Compound & Space group & System & Method & Remark & Surface energy σ [J/m2] \\
\hline
InAlSb2 & Cm & (010) surface, 5.6 Å film & r2SCAN+D3(BJ) & doubtful: it includes the strain energy of another functional's geometry & 0.36 \\
Ca2GaAl2 & C2/m & (010) surface, 4.5 Å film & HSE03 & doubtful: it includes the strain energy of another functional's geometry & 0.86 \\
CaFe₂SiP & I4mm & (100) surface plane, 7.7 Å thin film & WC & doubtful: it includes the strain energy of another functional's geometry & 2.12 \\
K2PtAs2 & Cmcm & (100) surface, 12.6 Å film & r²SCAN & - & 0.32 \\
PbGeTeO₆ & P312 & (112̄0) surface plane, 7.7 Å thin film & HISS+SOC & doubtful: it includes the strain energy of another functional's geometry & 1.00 \\
MoSi₂O₆ & C2/c & (001) surface plane, 9.7 Å thin film & PET-MAD-S 1.6 (machine-learned potential) & - & 1.65 \\
Ti2PBi & P63/mmc & (11-20) surface, 5.4 Å film & PET-MAD-S 1.6 (machine-learned potential) & - & 1.52 \\
FeCo6Ni5 & Immm & (001) surface, 15.5 Å film & PBEsol & - & 2.79 \\
NaGeP & P6₃mc & (101̄0) surface plane, 12.5 Å thin film & HSE06 & - & 0.88 \\
β-Cr2N & P-31m & (10-10) surface, 8.2 Å film & MACE-MPA-0 (machine-learned potential) & - & 2.57 \\
Y₆CoCu₅ & Immm & (001) surface plane, 7.2 Å thin film & HSE12 & doubtful: it includes the strain energy of another functional's geometry & 1.15 \\
BaMgAg₂In & I4̄m2 & (100) surface plane, 4.5 Å thin film & PET-MAD-S 1.6 (machine-learned potential) & - & 0.72 \\
Ti3Ru2 & P4/mmm & (110) surface, 8.6 Å film & vdW-DF2 & doubtful: it includes the strain energy of another functional's geometry & 1.91 \\
Sr₂CaO₃ & P3̄m1 & (101̄0) surface plane, 12.3 Å thin film & r²SCAN & - & 1.70 \\
Ca₄S₃ & R3̄m & (112̄0) surface plane, 9.9 Å thin film & r²SCAN & - & 0.90 \\
BaAuZnGa₂ & I4̄m2 & (100) surface plane, 9.2 Å thin film & N12 & doubtful: it includes the strain energy of another functional's geometry & 0.74 \\
SrPtZn & Pnma & (010) surface, 6.7 Å film & HSE06 & doubtful: it includes the strain energy of another functional's geometry & 0.84 \\
MgNbCo₂ & P4/mmm & (110) surface plane, 8.6 Å thin film & LDA & doubtful: it includes the strain energy of another functional's geometry & 1.92 \\
Ti3Nb2C4 & C2/m & (001) surface, 19.6 Å film & r2SCAN+SOC & doubtful: it includes the strain energy of another functional's geometry & 2.50 \\
Na4TlI5 & Immm & (010) surface, 9.9 Å film & MS-B86bl & doubtful: it includes the strain energy of another functional's geometry & 0.04 \\
Ti₄TaN₄ & I4/m & (100) surface plane, 6.6 Å thin film & HISS & doubtful: it includes the strain energy of another functional's geometry & 2.53 \\
Ti₂MoGe₂Si₄ & C222 & (001) surface plane, 13.1 Å thin film & HSEsol & doubtful: it includes the strain energy of another functional's geometry & 2.45 \\
PrNiGe2 & Cmcm & (001) surface, 4.2 Å film & PET-OMat-S (machine-learned potential) & - & 1.06 \\
Y3Au4Ga2 & C2/m & (010) surface, 4.5 Å film & r²SCAN & - & 1.26 \\
pyrite PdN₂ & - & (001) surface plane, 9.7 Å thin film & PBEsol & doubtful: the cells may differ in a second way, such as a distortion that only some of them made, so their differences needn't come from the stated change & -0.65 \\
Y₂RuIn₃ & P6₃/mmc & (101̄0) surface plane, 5.0 Å thin film & PET-MAD-S 1.6 (machine-learned potential) & - & 1.15 \\
V2GaC & R3m & (11-20) surface, 8.7 Å film & PBEsol & - & 2.97 \\
Mg2SiO4 & Fddd & (010) surface, 9.3 Å film & PBEsol & - & 0.86 \\
Ti₃Bi & I4/mcm & (101) surface plane, 11.8 Å thin film & BEEF-vdW & doubtful: it includes the strain energy of another functional's geometry & 1.29 \\
Pb₂O₃ & R3̄ & (112̄0) surface plane, 8.6 Å thin film & PET-OMAD-S (machine-learned potential) & - & 0.61 \\
FeCo₂Al₃ & P4/mmm & (110) surface plane, 8.0 Å thin film & PET-OMat-S (machine-learned potential) & - & 2.08 \\
Sr₂PdAuIn₄ & Amm2 & (010) surface plane, 4.6 Å thin film & HSE06 & doubtful: it includes the strain energy of another functional's geometry & 0.81 \\